Simulation summary

WC run on Ti₃GaAl₂ in P2/m, no. 10 finished: mean density of states in a window of roughly ±0.2 eV centred on E_F = 0.866 states/eV per atom